We ran r2SCAN meta-GGA on LaPdAl in P$\bar{6}$2m and found that its electrons per atom (filled shells, La 5d) is 2.2, its band centre from the Fermi level (filled shells, La 5d) is -2.27 eV, its electrons per atom (filled shells, La 4f) is 0.2, its band centre from the Fermi level (filled shells, La 4f) is -1.88 eV, its electrons per atom (filled shells, Pd 4d) is 9.2 and its band centre from the Fermi level (filled shells, Pd 4d) is -3.54 eV.